First-principles data

| crystal | space group | case | functional | remark | electron effective mass [m0] | measured |
|---|---|---|---|---|---|---|
| SSeSn2 | Amm2, orthorhombic | fixed Pb2SSe cell | r²SCAN+rVV10 | doubtful | 0.17 | - |
| monoclinic O3W | P2_1/c, monoclinic | biaxially strained by +0.8% in the (001) plane | DFT (PBE) | - | 0.47 | unstrained O3W (P21/c): electron mass 0.9 m_e (298 K, approximate value) |